{"compound": "bare C54-TiSi2(001)", "system": "reaction SiMe3(NMe2) → C5H14NSi* + H* (by C-H scission; SiMe3(NMe2) = (dimethylamino)trimethylsilane), 1.57 nm² cell", "method": "r2SCAN+rVV10", "remark": "the slab has a lower form", "atoms-in-molecules (AIM) charge of the reacting Ti atom at the transition state [e]": 1.36, "atoms-in-molecules (AIM) charge of the reacting C atom at the transition state [e]": -1.12, "atoms-in-molecules (AIM) charge of the reacting H atom at the transition state [e]": -0.33}
{"compound": "MgO", "system": "Al–vacancy complex (AlMg–VMg), in the lowest form on its migration path", "method": "PBEsol", "remark": "a rival form or path lies close; not checked against measurements", "minimum principal component of the elastic dipole tensor, charge state -1, Fermi level at the valence band maximum (positive for expansion) [eV]": -1.9, "P2 (principal elastic dipole components ordered P1 ≤ P2 ≤ P3, positive = expansive), q = -1, EF = E_VBM [eV]": -1.9, "highest principal component of the elastic dipole tensor, P_max (charge state -1, Fermi level at the valence band maximum, positive for expansion of the host) [eV]": -0.7}
{"compound": "bare molybdenum(110)", "system": "full inhibitor layer of methoxytrimethylsilane (bound by SiMe3(OMe) → SiC4H11O* + ½ H2), 1.54 nm² cell, 2.6 molecules per nm²", "method": "r2SCAN+rVV10", "E_vac − EF [eV]": 2.72}
{"compound": "Cl + Ti system (two neutral atoms in free space)", "system": "lowest electronic state found, spin-unrestricted", "method": "scalar-relativistic MP2", "remark": "unlike r2SCAN's", "number of spin-up minus spin-down electrons with the atoms 1 Å apart": 1, "number of spin-up minus spin-down electrons with the atoms 1.1 Å apart": 3, "number of spin-up minus spin-down electrons with the atoms 1.8 Å apart": 1}
{"compound": "Fe", "space_group": "Im-3m", "system": "interstitial C at the 1/2⟨111⟩ edge dislocation, Burgers vector 1/2⟨111⟩, line along ⟨112⟩, glide plane (110), one defect per 7.0 Å of line", "method": "RPBE", "remark": "functionals differ widely in iron", "Hirshfeld magnetic moment of C at the dislocation core [Bohr magnetons]": 0.10}
{"compound": "amorphous InGaZnO4 of low density (5.53 g/cm³)", "system": "O atom (bonded to 1 In, 1 Ga and 2 Zn; 3.38 Å from the defect) at an O vacancy holding two H (charge 0; as two H on metals; the missing O was bonded to 2 In, 1 Ga and 1 Zn; nearest metals Ga at 1.7 Å, Zn at 2.1 Å, In at 2.5 Å, In at 2.8 Å and Ga at 2.9 Å)", "method": "r2SCAN", "remark": "such values missed their lab check; a learned potential made the glass", "NQCC C_Q for ¹⁷O [MHz]": 3.73, "ηQ": 0.73}
{"compound": "vacant O site near the boundary between non-crystalline Al2O3 and non-crystalline InGaZnO4", "system": "5.1 Å into the amorphous InGaZnO4 from interface 2, at a site bonded to 2 In + 2 Zn", "method": "HSE06", "remark": "one site in one model; one charge is only metastable; the glass itself may hold the carrier; includes a wider rearrangement of the stack; not converged with the cell's size; a lower structure may be missing; this method missed its lab check; includes rebonding", "ΔQ between the relaxed geometries of charge states +2 and 0 [amu^½ Å]": 29.5}
{"compound": "the aqueous oxidation of the Ge-Si bond of GeH(SiH3)(OH)-SiH3 (a cluster model of SiGe) by HO2⁻", "system": "3 further explicit waters, etchant at 1 mol/L, multistep oxidation", "method": "ωB97M-V/SMD//B3LYP-D4", "remark": "this method missed its lab check", "electronic energy change on forming the reactant complex from the isolated reactants [kJ mol⁻¹]": -33.6, "electronic energy of the intermediate relative to the separated reactants (with the bond whole) [kJ/mol]": -57.6, "electronic energy of the second transition state relative to the separated reactants (Ge-O forms, Ge-Si breaks and O-O breaks) [kJ/mol]": -27.0, "electronic energy of the product complex relative to the isolated reactants [kJ mol⁻¹]": -515.2}
{"compound": "amorphous Ga-Zn mixed oxide with a molar Ga-to-Zn ratio of 1:2", "system": "Zn atom (neighbours O at 1.91, 1.91 and 2.10 Å; nearest metal Zn at 2.77 Å; 2.08 Å from the defect) with the most spin in its sphere at an O vacancy (charge +1; the missing O was bonded to 4 Zn; nearest metals Zn at 1.8 Å, Zn at 2.0 Å, Zn at 2.1 Å, Ga at 2.9 Å and Zn at 3.0 Å)", "method": "HSE06 on r2SCAN geometries", "remark": "a learned potential made the glass; this form is never the stable one in HSE06", "s-channel spin population in the atom's projector augmented-wave sphere [electrons]": 0.045, "l = 1 projected spin population in the atom's PAW augmentation sphere [electrons]": 0.049, "nd↑ − nd↓ in the atom's PAW sphere [electrons]": 0.005}
{"compound": "amorphous Si2N2O with surface coverages of 1.7 nm⁻² for NH2, 3.4 nm⁻² for OH and 3.4 nm⁻² for NH", "system": "reaction N-H* + Si3H8 → N-SiH(SiH3)2* + H2, 1.18 nm² cell", "method": "rev-vdW-DF2//r2SCAN+rVV10", "remark": "r2SCAN+rVV10 missed its lab check on barriers; its edge-sharing tetrahedra may be unusually reactive; one patch of a glass that a learned potential made; the slab has a lower form", "ETS − EIS, with the adsorbed state as initial state (IS) [eV]": 1.59, "saddle-point energy relative to the isolated reactants [eV]": 1.07}
{"compound": "cubic Si", "space_group": "#227", "system": "cleavage through a sheet of Bi on Si sites in the (100) plane, 1.69 Bi per nm² or 1 per 4 primitive cells of the plane, neutral cell, cut between atomic planes 1.36 Å apart", "method": "r2SCAN", "largest local moment μ_max for a cleavage gap opened by 1.4 Å without relaxation [Bohr magnetons]": 0.06, "largest local moment μ_max for a cleavage gap opened by 2.2 Å without relaxation [Bohr magnetons]": 0.17, "largest site magnetic moment with the two halves moved rigidly far apart [Bohr magnetons]": 0.20}
{"compound": "vitreous Al2SiO5", "system": "reaction Al-O + H2O → Al-OH + H-O of one molecule with one Al-O bond, at one 1.81 Å bond picked as typical, with the attacked Al bonded to 4 O, and the leaving O to 3 Al at angles of 110° and 115° to the bond", "method": "r2SCAN+rVV10", "remark": "a learned potential made the glass; other bonds change too; the attacked bond doesn't fully break", "ΔZPE‡ relative to the separated gas molecule and glass host [eV]": 0.06, "ZPVE contribution to the reaction energy ΔEr (w.r.t. the gas-phase reactant and guest-free glass) [eV]": 0.12}
{"compound": "hexagonal Ti2AlC", "space_group": "#194", "system": "interstitial Co (Co_i)", "method": "r2SCAN", "remark": "not checked against measurements", "solution energy of Co relative to bulk Co [eV]": 0.75}
{"compound": "dried amorphous SiO2, with strained, exposed Si and 1.4 free OH per nm²", "system": "S atom (bonded to H and C, and to Si of the surface) of intact adsorbed MeSH, coverage 0.69 per nm²", "method": "r2SCAN on r2SCAN+rVV10 geometries", "remark": "one small patch, and a learned potential made the glass; the surface is metastable, as it has a lower form", "Bader charge on S in the ground state [e]": -0.01, "Bader charge on S in the core-hole state, including the charge of the hole [e]": -0.09, "extra electrons in the adsorbate's Bader volumes with the core hole relative to the ground state (overestimate of charge transfer)": 0.18}
{"compound": "pristine TiN(100)", "system": "reaction HfCl4 → HfCl3* + Cl* at a full inhibitor layer of aniline (bound by aniline → C6H6N* + ½ H2; 4.5 per nm²), 1.78 nm² cell, gas at 10 Pa", "method": "transition-state theory on r2SCAN+rVV10", "remark": "not checked against measurements; from a constrained structure, not a true saddle; other bonds change too; the inhibitors move aside, over an unknown barrier; with estimated vibrations", "log10 of the rate constant of the reverse reaction in s⁻¹ at 250 °C": -8.4}
{"compound": "orthorhombic Pd3Te2", "space_group": "#63", "system": "r2SCAN structure, axes a < c < b", "method": "LAK + Boltzmann transport with a constant relaxation time", "remark": "the same calculation in r2SCAN missed its lab check on Hall coefficients for a constant mean free path; a component's sign depends on the scattering that is assumed; so anisotropic that a polycrystal's value can lie far from the mean", "ordinary Hall effect (OHE) coefficient in a weak a-axis magnetic field at 295 K (negative for electrons) [×10⁻¹⁰ m³/C]": 1.14, "normal Hall coefficient at 295 K (low field along b, negative for n-type conduction) [×10⁻¹⁰ m³/C]": -0.049, "ordinary Hall coefficient R0 in the low-field limit (T = 295 K, H ∥ c, negative for electrons) [×10⁻¹⁰ m³/C]": 1.39, "directional mean of the ordinary Hall coefficient for ωcτ ≪ 1 at 295 K (RH < 0 for electrons) [×10⁻¹⁰ m³/C]": 0.828}